First-principles data

Formula; Space group; Method; Remark; Largest spin moment on one atom [μB]
Ta3Nb2CrN6; No. 143; GGA-PBEsol; doubtful; 1.235